Simulation summary

Formula	Symmetry	System	Functional	Ionisation energy [eV]
Sr2SnVO6	P21/c	(111) facet, O (out of 4 O) termination above 3 O (out of 4 O) and O, from the bulk band edges	HSE06 hybrid DFT	6.30
CsNH2SO3	P21/c	(100) facet, O termination above Cs, from the bulk band edges	HSE06 hybrid DFT	7.33